Relaxed structures from a DFT study of these cases:
- an O vacancy with added H near the interface of amorphous Al2O3 on ZnO(11-20)
- an O vacancy near the interface of amorphous Al2O3 on ZnO(11-20)

They can include metastable forms and reference structures, such as a clean host or a free molecule. Learned potentials proposed many of the starting structures, and made any amorphous part.

A periodic cell (Al50HO138Zn64, net moment 1 μB), relaxed in r2SCAN:
253
Lattice="11.2082 0 0 0 10.4233 0 0 0 24.4161" pbc="T T T"
Zn 7.526 2.717 0.26
O 3.922 7.177 0.506
O 9.68 1.757 0.575
O 7.544 4.648 0.639
Zn 3.813 5.181 0.624
O 7.561 10.083 0.581
Zn 9.555 10.223 0.591
O 1.86 4.626 0.746
O 3.784 2.095 0.849
Zn 1.872 2.641 0.809
O 9.469 7.296 0.838
Zn 1.976 7.925 0.775
Zn 7.639 7.968 0.831
O 1.979 9.833 0.762
Zn 3.721 0.089 0.954
Zn 9.298 5.273 0.956
O 6.733 2.108 2.154
Zn 6.64 5.217 2.222
Zn 6.728 0.152 2.302
Zn 10.347 2.531 2.256
O 4.733 4.661 2.269
O 6.676 7.212 2.333
Zn 4.822 7.817 2.253
O 4.88 9.809 2.321
O 10.381 9.783 2.328
Zn 1.033 10.405 2.34
O 1.036 1.968 2.38
Zn 4.889 2.699 2.402
O 10.408 4.527 2.355
O 1.123 7.191 2.422
Zn 10.481 7.83 2.435
Zn 1.032 5.24 2.469
Zn 7.617 2.63 3.84
O 3.908 1.966 3.932
O 9.473 1.966 3.917
O 7.585 4.6 3.88
Zn 3.874 5.231 3.948
O 3.906 7.206 3.887
Zn 7.623 7.811 3.94
O 7.614 9.796 3.876
Zn 2.029 2.57 3.981
O 2.026 4.549 3.99
Zn 9.46 5.169 3.992
O 9.484 7.15 3.982
Zn 2.046 7.838 4.023
O 2.031 9.808 3.96
Zn 3.907 10.407 3.955
Zn 9.482 10.414 3.957
O 6.713 1.958 5.485
Zn 10.433 2.559 5.534
O 4.82 4.559 5.541
Zn 6.691 5.178 5.521
O 6.694 7.156 5.545
Zn 4.834 7.788 5.532
O 4.848 9.763 5.548
Zn 6.711 10.402 5.521
O 1.095 1.942 5.593
Zn 4.844 2.581 5.556
O 10.434 4.537 5.576
Zn 1.092 5.166 5.616
O 1.103 7.146 5.609
Zn 10.443 7.775 5.58
O 10.431 9.754 5.559
Zn 1.089 10.389 5.584
Zn 7.661 2.548 7.104
O 7.646 4.525 7.123
Zn 7.649 7.767 7.125
O 7.648 9.741 7.133
O 3.914 1.925 7.163
O 9.524 1.912 7.171
Zn 2.043 2.547 7.206
O 2.038 4.524 7.222
Zn 9.517 5.142 7.209
Zn 3.9 5.159 7.172
O 3.918 7.136 7.158
O 9.51 7.124 7.198
Zn 2.053 7.761 7.216
O 2.038 9.738 7.19
Zn 3.904 10.371 7.156
Zn 9.519 10.358 7.199
Zn 6.705 5.124 8.725
Zn 6.717 10.371 8.743
O 6.748 1.919 8.756
Zn 4.875 2.541 8.755
Zn 10.474 2.511 8.774
O 4.836 4.52 8.801
O 10.457 4.488 8.825
O 6.712 7.109 8.774
Zn 10.525 7.743 8.75
Zn 4.843 7.756 8.77
O 4.858 9.727 8.764
O 10.454 9.715 8.828
Zn 1.11 10.366 8.802
O 1.144 1.92 8.861
Zn 1.12 5.108 8.855
O 1.155 7.092 8.858
Zn 7.841 7.779 10.153
Zn 7.709 2.521 10.341
O 7.646 4.512 10.336
O 7.694 9.685 10.33
Zn 3.89 10.345 10.349
O 3.982 1.906 10.386
O 9.572 1.85 10.425
Zn 3.909 5.115 10.412
O 3.939 7.096 10.405
O 9.598 7.051 10.371
O 2.03 9.701 10.402
Zn 2.113 2.519 10.466
O 2.036 4.513 10.506
Zn 9.54 5.052 10.464
Zn 2.076 7.737 10.453
Zn 9.579 10.289 10.501
O 4.901 9.662 11.922
O 6.777 1.781 11.993
Zn 10.643 2.372 11.97
Zn 4.887 2.482 12.031
Zn 6.815 5.168 11.991
H 6.456 6.905 12.03
Zn 10.441 7.611 12.043
Zn 4.895 7.674 12.014
Zn 6.783 10.167 12.02
O 10.501 4.34 12.085
O 4.9 4.503 12.091
Zn 1.176 10.242 12.121
O 1.306 1.795 12.153
Zn 1.135 5.093 12.193
O 1.188 7.151 12.237
O 10.483 9.611 12.173
O 7.94 4.102 13.131
O 9.044 6.437 13.053
O 8.009 9.231 13.193
O 2.623 9.42 13.224
O 9.285 1.528 13.4
O 3.734 1.612 13.366
Al 7.712 2.41 13.377
O 2.436 4.214 13.442
O 3.739 6.791 13.392
Al 4.131 10.31 13.494
Al 9.598 4.804 13.623
Al 4.01 5.035 13.576
Al 2.256 7.761 13.579
Al 2.176 2.398 13.762
Al 9.578 9.999 13.842
Al 8.289 7.697 13.978
O 0.557 2.883 14.367
O 0.126 5.589 14.366
O 5.493 9.975 14.474
O 11.085 0.256 14.591
O 9.862 8.273 14.65
Al 10.377 1.947 14.829
O 6.739 1.981 14.777
O 4.929 4.29 14.888
O 9.499 3.71 15.087
O 1.313 8.127 15.102
Al 1.282 4.386 15.247
Al 11.069 7.113 15.193
Al 6.783 0.244 15.358
O 7.534 7.2 15.467
O 8.554 10.41 15.49
O 2.429 0.401 15.696
O 2.729 5.585 15.746
Al 0.999 9.879 15.693
O 2.521 3.011 15.756
Al 6.111 3.192 15.91
Al 3.759 4.189 16.276
O 4.948 7.712 16.337
O 6.872 4.785 16.407
Al 6.198 6.436 16.546
O 10.163 1.817 16.604
O 10.277 6.632 16.696
Al 3.147 1.533 16.847
Al 10.054 3.574 16.76
Al 8.707 7.402 16.808
O 4.634 2.728 16.948
O 0.405 4.401 16.868
Al 3.422 6.79 16.992
O 6.344 10.388 17.045
Al 9.465 0.162 17.06
O 11.126 9.741 17.182
O 7.219 2.539 17.297
O 4.608 5.444 17.479
Al 5.013 9.144 17.608
O 3.931 0.098 17.849
O 1.736 6.865 17.757
O 8.831 8.851 17.792
Al 7.467 4.165 17.924
O 7.33 6.85 17.942
Al 0.234 5.915 18.014
O 9.199 4.348 18.129
Al 6.987 1.114 18.27
O 2.139 1.631 18.418
O 3.889 7.929 18.442
O 8.675 0.73 18.624
O 2.797 4.192 18.834
Al 11.065 9.032 18.836
Al 4.529 4.494 19.026
Al 7.602 8.296 18.982
Al 1.334 3.072 19.113
O 10.678 7.294 19.142
Al 2.81 0.17 19.19
O 6.284 4.121 19.23
Al 2.367 7.703 19.185
O 6.121 9.218 19.186
O 1.607 9.277 19.303
O 10.88 2.39 19.407
O 0.39 4.749 19.407
Al 9.972 3.947 19.765
O 6.268 1.48 19.953
Al 9.681 1.259 20.091
O 10.376 9.945 20.196
O 8.623 2.782 20.28
O 2.183 6.659 20.5
O 8.153 7.787 20.548
Al 5.665 10.304 20.525
Al 6.96 3.116 20.584
Al 2.356 4.832 20.683
Al 9.786 6.967 20.672
O 3.87 10.337 20.673
O 4.216 4.755 20.764
O 1.818 3.064 20.863
O 9.455 5.235 20.907
O 6.862 4.405 21.812
O 11.03 7.631 21.776
O 6.628 9.673 21.86
O 1.358 0.2 22.037
O 10.112 1.18 21.965
Al 10.866 9.941 21.962
Al 5.276 5.106 22.12
O 5.445 6.867 22.146
Al 1.645 2.004 22.207
Al 1.593 7.098 22.166
Al 7.092 7.804 22.158
O 1.833 5.276 22.367
Al 3.101 10.133 22.371
Al 8.639 4.952 22.539
O 2.912 8.292 22.535
O 3.285 1.597 22.736
O 8.473 6.799 22.789
O 8.754 3.284 23.071
Al 10.103 2.281 23.361
Al 4.561 7.944 23.416
O 10.159 9.228 23.439
O 0.653 2.827 23.469
O 4.602 4.188 23.494
O 6.115 1.595 23.599
O 10.283 5.313 23.589
Al 10.226 7.368 23.566
O 4.502 9.827 23.573
Al 6.346 10.185 23.624
Al 4.546 2.413 23.679
Al 0.826 5.046 23.763
O 6.375 8.263 23.826
O 0.864 6.976 23.919

A periodic cell (Al50HO138Zn64, charge +1), relaxed in r2SCAN:
253
Lattice="11.2082 0 0 0 10.4233 0 0 0 24.4161" pbc="T T T"
Zn 7.526 2.721 0.268
O 3.927 7.181 0.526
O 9.69 1.76 0.589
Zn 3.822 5.186 0.633
O 7.571 10.081 0.595
Zn 9.564 10.225 0.593
O 7.551 4.643 0.672
Zn 1.876 2.645 0.81
O 1.868 4.63 0.752
Zn 1.98 7.933 0.772
Zn 7.653 7.963 0.835
O 1.988 9.842 0.77
O 3.789 2.104 0.864
O 9.48 7.293 0.851
Zn 3.73 0.098 0.964
Zn 9.308 5.269 0.958
O 6.735 2.117 2.171
Zn 6.645 5.233 2.24
Zn 6.735 0.162 2.306
Zn 10.354 2.548 2.26
O 4.737 4.678 2.288
O 6.683 7.226 2.344
Zn 4.829 7.831 2.258
O 4.887 9.823 2.335
O 10.388 9.795 2.338
Zn 1.037 10.421 2.339
O 1.042 1.984 2.389
Zn 4.894 2.716 2.409
O 10.416 4.543 2.374
O 1.132 7.206 2.43
Zn 10.492 7.842 2.438
Zn 1.042 5.256 2.469
Zn 7.625 2.656 3.842
O 3.91 1.994 3.941
O 9.481 1.993 3.927
O 7.593 4.624 3.902
O 3.911 7.232 3.894
Zn 7.636 7.838 3.937
O 7.624 9.822 3.887
Zn 3.907 0.012 3.956
Zn 9.489 0.017 3.956
Zn 2.033 2.599 3.982
O 2.028 4.578 4.002
Zn 9.466 5.197 4.001
Zn 3.877 5.258 3.961
O 9.495 7.177 3.994
Zn 2.053 7.864 4.027
O 2.034 9.834 3.965
Zn 6.71 0.019 5.517
O 6.716 1.996 5.489
Zn 10.439 2.6 5.538
Zn 6.691 5.21 5.535
O 6.699 7.186 5.533
Zn 4.84 7.824 5.537
O 4.853 9.799 5.544
Zn 1.093 0.002 5.584
O 1.097 1.978 5.596
Zn 4.845 2.62 5.559
O 4.821 4.596 5.558
O 10.438 4.577 5.593
Zn 1.098 5.205 5.628
O 1.111 7.184 5.618
Zn 10.454 7.811 5.587
O 10.435 9.79 5.563
Zn 7.662 2.596 7.104
O 7.648 4.572 7.143
Zn 7.642 7.81 7.102
O 7.648 9.783 7.127
O 3.916 1.958 7.155
O 9.523 1.957 7.171
Zn 2.053 2.592 7.206
O 2.044 4.566 7.23
Zn 3.907 5.215 7.199
Zn 9.518 5.19 7.224
O 3.941 7.184 7.155
O 9.507 7.173 7.202
Zn 2.081 7.792 7.228
O 2.04 9.773 7.181
Zn 3.905 10.402 7.155
Zn 9.514 10.405 7.195
O 6.751 1.966 8.748
Zn 6.692 5.169 8.746
Zn 10.557 7.789 8.742
Zn 6.699 10.42 8.73
O 1.133 1.956 8.839
Zn 4.868 2.585 8.754
Zn 10.476 2.563 8.773
O 10.452 4.536 8.836
O 4.842 4.551 8.807
O 1.158 7.136 8.845
O 6.715 7.15 8.75
Zn 4.823 7.789 8.849
O 4.857 9.771 8.751
O 10.451 9.758 8.812
Zn 1.111 10.403 8.792
Zn 1.127 5.161 8.87
Zn 7.926 7.84 10.015
Zn 7.726 2.564 10.325
O 7.73 9.717 10.284
Zn 3.868 10.365 10.342
O 9.584 1.889 10.419
O 3.942 1.973 10.351
O 7.641 4.577 10.369
Zn 3.908 5.206 10.431
O 3.902 7.104 10.361
O 9.63 7.09 10.36
O 1.997 9.74 10.393
Zn 2.091 2.563 10.455
O 2.02 4.54 10.51
Zn 9.543 5.097 10.491
Zn 2.135 7.77 10.458
Zn 9.604 10.333 10.497
O 6.807 1.841 11.948
O 4.902 10.082 11.917
Zn 6.773 10.153 11.926
Zn 4.878 2.414 12
Zn 10.634 2.381 11.996
O 1.305 1.81 12.145
O 10.481 4.34 12.094
O 4.89 4.534 12.108
Zn 6.784 4.979 12.068
Zn 10.41 7.61 12.087
Zn 1.139 10.254 12.111
Zn 1.113 5.115 12.182
O 1.166 7.162 12.231
O 10.437 9.617 12.17
O 8.975 6.395 12.992
O 7.938 4.048 13.23
H 6.423 7.076 13.222
O 2.597 9.454 13.217
O 7.898 9.305 13.286
O 9.284 1.499 13.416
O 3.728 1.697 13.45
Al 7.707 2.348 13.385
Al 4.075 10.396 13.437
O 2.405 4.25 13.451
Al 3.992 5.044 13.588
O 3.686 6.81 13.618
Al 2.218 7.793 13.553
Al 2.149 2.444 13.745
Al 9.589 4.789 13.651
Al 8.131 7.631 13.914
Al 9.554 9.964 13.863
Zn 5.271 7.853 14.175
O 0.528 2.877 14.356
O 0.071 5.573 14.374
O 9.794 8.216 14.545
O 5.358 9.783 14.516
O 11.077 0.224 14.608
O 6.659 1.849 14.728
Al 10.369 1.917 14.849
O 4.911 4.264 14.895
O 9.498 3.675 15.119
O 1.263 8.113 15.084
Al 11.01 7.113 15.168
Al 6.793 0.117 15.292
Al 1.247 4.376 15.262
O 7.532 7.16 15.522
O 8.562 10.383 15.522
Al 0.986 9.845 15.713
O 2.448 0.303 15.772
O 2.482 2.961 15.756
O 2.686 5.509 15.804
Al 6.082 3.101 15.888
O 4.943 7.588 16.203
Al 3.734 4.126 16.273
O 6.878 4.682 16.425
O 10.178 1.784 16.63
Al 6.203 6.31 16.624
O 10.27 6.64 16.701
Al 10.062 3.54 16.782
Al 3.121 1.502 16.864
O 4.61 2.68 16.937
O 0.392 4.393 16.887
Al 8.687 7.372 16.851
Al 3.389 6.715 16.968
O 6.329 10.283 16.983
Al 9.465 0.136 17.089
O 11.116 9.706 17.204
O 7.18 2.411 17.266
O 4.626 5.414 17.484
Al 5.012 9.157 17.628
O 1.74 6.861 17.769
O 8.805 8.829 17.811
O 3.965 0.115 17.919
Al 7.466 4.011 17.922
Al 0.232 5.916 18.019
O 7.289 6.836 17.986
O 9.178 4.292 18.138
Al 6.953 1.002 18.272
O 3.926 7.893 18.348
O 2.127 1.622 18.436
O 8.658 0.699 18.646
O 2.801 4.182 18.833
Al 11.099 9.017 18.861
Al 4.535 4.457 19.031
Al 7.594 8.283 19.009
Al 1.327 3.071 19.123
Al 2.813 0.188 19.233
O 6.279 4.053 19.22
O 10.68 7.286 19.151
Al 2.418 7.697 19.171
O 6.131 9.253 19.191
O 1.647 9.261 19.31
O 10.878 2.382 19.424
O 0.386 4.746 19.413
Al 9.967 3.937 19.776
O 6.266 1.456 19.965
Al 9.678 1.247 20.102
O 10.401 9.941 20.206
O 8.621 2.767 20.294
O 2.23 6.666 20.499
Al 6.957 3.087 20.598
O 8.154 7.783 20.571
Al 5.662 10.304 20.562
Al 2.369 4.83 20.685
Al 9.79 6.96 20.68
O 3.871 10.326 20.707
O 4.228 4.743 20.765
O 1.828 3.062 20.869
O 9.454 5.229 20.913
O 6.863 4.393 21.811
O 11.039 7.619 21.782
O 6.632 9.664 21.881
O 1.363 0.202 22.048
O 10.108 1.174 21.981
Al 10.872 9.943 21.976
Al 5.282 5.101 22.124
Al 1.651 2.007 22.217
O 5.448 6.863 22.159
Al 1.604 7.098 22.164
Al 7.098 7.796 22.18
O 1.836 5.279 22.362
Al 3.1 10.131 22.402
Al 8.641 4.947 22.54
O 2.916 8.291 22.557
O 3.287 1.598 22.756
O 8.475 6.789 22.809
O 8.754 3.285 23.089
Al 10.106 2.282 23.371
Al 4.566 7.941 23.432
O 0.658 2.828 23.478
O 4.609 4.191 23.505
O 10.17 9.221 23.451
O 6.119 1.593 23.616
O 10.291 5.309 23.598
Al 10.237 7.36 23.574
O 4.508 9.826 23.595
Al 6.352 10.181 23.642
Al 4.552 2.416 23.692
Al 0.836 5.048 23.765
O 6.378 8.258 23.846
O 0.874 6.973 23.925

A periodic cell (Al50HO138Zn64, charge +3), relaxed in r2SCAN:
253
Lattice="11.2082 0 0 0 10.4233 0 0 0 24.4161" pbc="T T T"
Zn 7.535 2.698 0.243
O 9.679 1.779 0.548
O 3.91 7.167 0.51
Zn 3.817 5.165 0.596
O 7.555 10.069 0.601
Zn 9.549 10.241 0.586
O 7.546 4.612 0.659
O 3.779 2.104 0.825
Zn 1.856 2.622 0.758
O 1.851 4.618 0.753
Zn 1.975 7.932 0.787
Zn 7.623 7.967 0.85
O 1.986 9.836 0.774
Zn 3.73 0.095 0.944
O 9.453 7.301 0.855
Zn 9.283 5.275 0.972
O 6.716 2.101 2.174
Zn 10.339 2.544 2.238
Zn 6.629 5.208 2.22
Zn 4.806 7.814 2.249
Zn 6.713 0.151 2.309
O 4.718 4.662 2.265
O 6.658 7.204 2.35
O 4.865 9.808 2.338
O 10.376 9.798 2.332
Zn 1.028 10.419 2.332
O 1.031 1.984 2.361
Zn 4.872 2.697 2.386
O 10.402 4.539 2.376
O 1.11 7.193 2.432
Zn 10.473 7.843 2.439
Zn 1.032 5.24 2.472
Zn 7.608 2.645 3.832
Zn 9.473 0.01 3.945
O 3.899 1.982 3.942
O 9.468 1.985 3.916
O 7.575 4.615 3.901
Zn 3.87 5.24 3.941
O 3.895 7.219 3.905
Zn 7.612 7.823 3.934
O 7.606 9.808 3.898
Zn 2.019 2.585 3.955
O 2.021 4.564 4.006
Zn 9.449 5.188 3.991
O 9.475 7.17 4.002
Zn 2.036 7.856 4.013
O 2.022 9.825 3.97
Zn 3.898 10.421 3.96
Zn 6.696 0.014 5.515
O 6.703 1.99 5.5
Zn 10.426 2.593 5.518
Zn 6.676 5.201 5.523
Zn 4.823 7.819 5.529
O 1.086 1.973 5.591
Zn 4.831 2.61 5.552
O 4.804 4.59 5.566
O 10.423 4.571 5.594
Zn 1.084 5.194 5.612
O 1.091 7.175 5.619
O 6.678 7.18 5.553
Zn 10.433 7.805 5.582
O 4.835 9.795 5.583
O 10.424 9.783 5.566
Zn 1.082 10.422 5.574
Zn 7.653 2.599 7.097
Zn 7.633 7.812 7.098
O 3.914 1.968 7.19
O 9.515 1.959 7.176
Zn 2.042 2.589 7.183
O 2.036 4.564 7.229
O 7.628 4.576 7.155
Zn 3.895 5.205 7.189
Zn 9.5 5.186 7.204
O 3.926 7.186 7.192
O 9.494 7.174 7.233
Zn 2.063 7.809 7.187
O 2.037 9.783 7.195
O 7.634 9.783 7.15
Zn 3.903 10.415 7.186
Zn 9.506 10.408 7.177
Zn 6.691 0.018 8.726
Zn 6.682 5.17 8.749
Zn 10.545 7.794 8.743
Zn 1.114 0.001 8.788
O 6.739 1.981 8.762
Zn 4.867 2.613 8.765
Zn 10.469 2.581 8.757
O 10.449 4.556 8.835
O 1.155 7.132 8.834
O 6.707 7.16 8.787
Zn 4.846 7.826 8.786
O 4.837 9.797 8.848
O 10.455 9.763 8.815
O 1.134 1.975 8.856
O 4.812 4.59 8.851
Zn 1.124 5.146 8.851
Zn 7.954 7.839 10.012
Zn 7.691 2.593 10.342
O 7.701 9.708 10.307
Zn 3.885 0.049 10.429
O 9.562 1.946 10.429
O 3.98 2.017 10.426
Zn 2.105 2.603 10.437
O 7.621 4.586 10.378
O 9.648 7.11 10.447
O 3.946 7.153 10.441
Zn 2.052 7.779 10.401
O 2.042 9.744 10.396
Zn 9.56 10.407 10.432
O 2.033 4.589 10.525
Zn 9.52 5.103 10.459
Zn 3.932 5.155 10.5
O 6.737 1.726 11.928
Zn 6.73 10.138 11.923
Zn 10.64 2.438 11.977
Zn 10.514 7.774 12.027
O 1.314 1.851 12.123
Zn 4.888 2.521 12.087
O 10.412 4.405 12.104
Zn 6.897 5.034 12.145
Zn 4.409 8.008 12.067
O 10.434 9.736 12.101
O 4.837 9.845 12.117
Zn 1.152 10.313 12.072
O 4.951 4.619 12.198
Zn 1.068 5.104 12.197
O 1.175 7.155 12.201
O 8.405 6.241 13.044
O 7.942 3.831 13.165
O 2.56 9.361 13.162
O 9.297 1.43 13.428
O 3.725 1.666 13.424
Al 7.682 2.176 13.354
O 2.417 4.269 13.438
O 7.821 9.316 13.355
O 3.712 6.844 13.478
Al 9.442 4.734 13.641
Al 2.167 7.722 13.588
Al 2.167 2.477 13.735
Al 3.994 5.071 13.721
Al 9.604 9.994 13.802
Al 3.849 10.39 13.832
Al 8.19 7.686 13.97
O 9.929 8.116 14.174
O 0.524 2.9 14.303
O 0.071 5.58 14.316
O 11.151 0.216 14.573
O 6.689 1.739 14.742
O 5.31 9.741 14.718
Al 10.395 1.925 14.825
O 4.913 4.216 14.95
O 9.499 3.678 15.119
Al 11.029 7.093 15.125
O 1.282 8.09 15.105
Al 1.272 4.385 15.218
H 5.14 8.866 15.196
Al 6.893 0.05 15.36
O 2.653 0.22 15.498
O 8.675 10.258 15.528
O 7.577 7.3 15.556
O 2.482 2.903 15.703
O 2.775 5.512 15.726
Al 1.066 9.84 15.668
Al 6.12 3.103 15.852
O 4.981 7.716 16.287
Al 3.688 4.047 16.438
O 6.943 4.744 16.373
O 10.232 1.784 16.594
Al 6.224 6.37 16.595
O 10.291 6.695 16.649
Al 3.22 1.414 16.788
O 4.683 2.526 16.821
Al 10.088 3.543 16.77
O 0.416 4.42 16.845
Al 8.709 7.365 16.932
Al 3.462 6.728 16.975
Al 9.554 0.138 17.089
O 6.427 10.267 17.051
O 7.266 2.474 17.228
O 0.001 9.707 17.154
O 4.722 5.458 17.443
O 1.803 6.829 17.745
Al 5.074 9.077 17.709
O 3.942 10.413 17.812
Al 7.515 4.087 17.891
O 8.931 8.815 17.895
Al 0.289 5.913 17.998
O 7.317 6.858 17.998
O 9.254 4.353 18.129
Al 7.032 1.073 18.25
O 2.125 1.5 18.302
O 2.981 3.965 18.338
O 3.973 7.825 18.453
O 8.729 0.729 18.601
Al 11.094 8.981 18.825
Al 1.449 3.015 18.989
Al 4.565 4.486 18.978
Al 7.639 8.303 19.048
O 10.72 7.227 19.133
Al 2.832 0.114 19.175
O 6.302 4.059 19.18
Al 2.431 7.665 19.187
O 6.152 9.209 19.235
O 1.647 9.218 19.274
O 10.956 2.4 19.368
O 0.588 4.73 19.399
Al 10.053 3.937 19.763
O 6.323 1.456 19.932
Al 9.74 1.256 20.067
O 8.678 2.789 20.229
O 10.427 9.934 20.162
O 2.157 6.671 20.52
Al 7.011 3.096 20.566
O 4.105 4.791 20.649
O 8.193 7.768 20.584
Al 5.698 10.313 20.561
O 1.956 3.05 20.744
Al 2.217 4.869 20.739
Al 9.82 6.957 20.684
O 3.897 10.322 20.651
O 9.553 5.216 20.914
O 6.833 4.408 21.75
O 11.037 7.67 21.778
O 10.128 1.172 21.924
O 6.655 9.662 21.881
Al 10.883 9.927 21.946
O 1.379 0.202 21.983
Al 5.227 5.102 22.03
Al 1.684 2.008 22.133
O 5.431 6.86 22.124
Al 1.576 7.131 22.193
Al 7.093 7.781 22.18
O 1.772 5.287 22.39
Al 3.114 10.132 22.361
Al 8.664 4.944 22.534
O 2.909 8.295 22.544
O 3.307 1.59 22.7
O 8.482 6.776 22.799
O 8.741 3.264 23.014
Al 10.111 2.279 23.32
O 0.672 2.803 23.398
O 4.563 4.19 23.42
Al 4.559 7.933 23.419
O 10.157 9.245 23.44
O 6.121 1.59 23.605
O 10.268 5.292 23.619
Al 10.204 7.391 23.586
O 4.509 9.821 23.572
Al 6.352 10.176 23.636
Al 4.553 2.415 23.655
Al 0.802 5.078 23.807
O 6.369 8.238 23.835
O 0.839 6.992 23.938
